First-principles data

crystal & symmetry & theory & result & measured \\
\hline
ordered Si$_{0.5}$Ge$_{0.5}$ & Imm2 & PBE0 & theoretical bandgap energy 1.68 eV & Si0.5Ge0.5 (alloy, amorphous): optical gap 1.43 eV (film, hydrogenated a-Si,Ge:H, about 50 at.% Ge, magnetron sputtered, Tauc plot) \\
rhombohedral AlBiZn₆ & R-3m & PET-MAD-S 1.6 (machine-learned potential) & enthalpy of formation 0.12 eV atom⁻¹ & - \\